LiHg2AlPo4 (I-4, No. 82) was studied in r²SCAN with spin-orbit coupling, where its r²SCAN bandgap Eg with SOC equals 0.00 eV.

Within r²SCAN with spin-orbit coupling, SnSe (P6_3/mmc, No. 194) is found to have a r²SCAN bandgap Eg with SOC of 0.00 eV.

Ni3Ga3Si4 (Im-3m, No. 229) was studied in r²SCAN with spin-orbit coupling, where its r²SCAN bandgap Eg with SOC equals 0.00 eV.